Crystal & Space group & Functional & Result \\
\hline
rhombohedral Mg$_{2}$In$_{2}$O$_{5}$ & R3m, No. 160 & PBEsol & shear modulus (Hill average) 45.28 GPa; Young's modulus (Hill average) 122.2 GPa; elastic constant C11 211.6 GPa; elastic constant C12 142.1 GPa; elastic constant C13 81.85 GPa \\
orthorhombic Ca$_{8}$N$_{2}$Bi$_{2}$TeSe & Amm2, No. 38 & MACE-MPA-0 (machine-learned potential) & shear modulus (Hill average) 31.35 GPa; Young's modulus (Hill average) 76.59 GPa; Poisson's ratio (Hill average) 0.222; longitudinal speed of sound in a polycrystal 4.455 km/s; transverse speed of sound in a polycrystal 2.664 km/s; elastic Debye temperature 295.8 K \\
Hg2Cd4SeTe5 & P3m1 & PBEsol & shear modulus (Hill average) 13.25 GPa; Young's modulus (Hill average) 36.00 GPa; elastic constant C11 60.57 GPa; elastic constant C12 35.82 GPa; elastic constant C13 28.83 GPa; elastic constant C33 72.07 GPa \\
rhombohedral Cd$_{2}$HgZnTe$_{4}$ & R3m, No. 160 & Stillinger-Weber (force field) & shear modulus (Hill average) 18.54 GPa; Young's modulus (Hill average) 49.00 GPa; elastic constant C11 75.70 GPa; elastic constant C12 34.25 GPa; elastic constant C13 30.15 GPa; elastic constant C33 71.28 GPa \\
Be2CdZnO4 & P3m1 & PBEsol & shear modulus (Hill average) 43.40 GPa; Young's modulus (Hill average) 118.5 GPa; elastic constant C11 189.0 GPa; elastic constant C12 96.56 GPa; elastic constant C13 105.9 GPa \\
rhombohedral MgIn$_{4}$As$_{4}$Se & R3m, No. 160 & PET-OMAD-S+D3(BJ) (machine-learned potential) & shear modulus (Hill average) 21.28 GPa; Young's modulus (Hill average) 56.58 GPa; elastic constant C11 92.41 GPa; elastic constant C12 41.22 GPa; elastic constant C13 33.91 GPa; elastic constant C33 94.43 GPa \\
monoclinic Ga$_{2}$Se$_{2}$S$_{3}$ & C2/m, No. 12 & MACE-MPA-0+D3(BJ) (machine-learned potential) & shear modulus (Hill average) 15.06 GPa; Young's modulus (Hill average) 38.35 GPa; highest zone-centre vibration of the computed cell 329.7 cm⁻¹; Poisson's ratio (Hill average) 0.274 \\
tetragonal CuGeAs$_{2}$ & I$\bar{4}$2d, No. 122 & PET-OMAD-S (machine-learned potential) & shear modulus (Hill average) 12.07 GPa; Young's modulus (Hill average) 34.35 GPa; elastic constant C11 82.26 GPa; elastic constant C12 75.44 GPa; elastic constant C13 66.55 GPa; elastic constant C33 85.65 GPa \\